Calculated properties

Li3VO4 (Pmn21) was studied in TASK, where its theoretical TASK lowest direct band gap minus fundamental band gap equals 0.06 eV.
AlGaP2 (P-4m2) was studied in TASK, where its theoretical TASK lowest direct band gap minus fundamental band gap equals 0.23 eV.